Calculated properties

formula & symmetry & system & method & result \\
\hline
C6H14N2 & #14 & under biaxial strain of +0.75% in the (001) plane & HSE06+D3 & lattice constant a 5.773 Å; lattice constant b 10.88 Å; lattice constant c 5.447 Å; density 1.122 g/cm³; mean distance to the nearest neighbour 1.128 Å; shortest distance from C to its first shell of neighbours 1.091 Å \\
GaScO3 (gallium scandium oxide) & #160 & - & GGA-PBEsol & calculated band gap 2.1 eV \\